Calculated properties

H at an interstitial site in a-InGaZnO4, mean over 3 sites with 1 Ga around the site; DFT-HSE06 (remark: a learned potential made the glass; not checked against measurements; in r2SCAN it would probably ionise first at some sites); min. hopping barrier (single hop), H moving among metals, charge state -1 0.69 eV